- ZrGa3Al2 in Cmmm, #65: r²SCAN interband ε2 (3 eV) 28, interband ε2 (5 eV) 8.1